Calculated properties

- amorphous Si3N4 with 4.3 NH2 and 4.3 NH per nm², reaction [C2H3O2]* + Ru(cymene)(chd) → [C2H3O2]Ru(cymene)* + chd (Ru(cymene)(chd) = (1,3-cyclohexadiene)(p-cymene)ruthenium) at a full inhibitor layer of acetic acid (bound by AcOH + NH2* → C2H3O2* + NH3; 4.3 per nm²), less one molecule per cell,, 1.16 nm² cell: ωB97M-V//r2SCAN+rVV10 (remark: not checked against measurements; its edge-sharing tetrahedra may be unusually reactive; one patch of a glass that a learned potential made; the slab has a lower form) overall energy change of reaction from isolated reactants to isolated products 1.24 eV
- CH3CNHCH3* dissociation to CH3CNHCH2* + H* on the NiSi(111) surface exposing both Ni and Si: r2SCAN+rVV10//rev-vdW-DF2 (remark: not checked against measurements) reaction energy at infinite separation of the adsorbed species 0.01 eV
- pristine TiN(100), reaction MoOF4 → MoOF3* + F* at a full inhibitor layer of acetic acid (bound by AcOH → C2H3O2* + ½ H2; 5.6 per nm²), 1.78 nm² supercell: optB88-vdW//r2SCAN+rVV10 (remark: not checked against measurements; other bonds change too; the inhibitors move aside, over an unknown barrier) adsorbed-product state energy with respect to the isolated reactants -1.04 eV
- CO2* → CO* + O* on Ru(0001) precovered with 5.9 × 10¹⁴ CO cm⁻², surface cell area 1.02 nm²: rev-vdW-DF2 (remark: not checked against measurements) reaction energy at infinite separation of the adsorbed species -1.25 eV